Within r2SCAN, trigonal Li3Cu2Zn4 (space group #164) is found to have an atomic volume of 13.0 Å³/atom.

Within r²SCAN+rVV10, the (201) surface plane of orthorhombic CdSbSe2Cl (space group #62) is found to have a surface formation energy of 0.39 J/m².

orthorhombic TmCoO3 was studied in r²SCAN+U, where its modulus of rigidity (G) equals 117 GPa and its elastic modulus equals 301 GPa.

Within r²SCAN+rVV10, cubic GdRuGa3 (space group #221) is found to have a formation enthalpy of -0.62 eV atom⁻¹.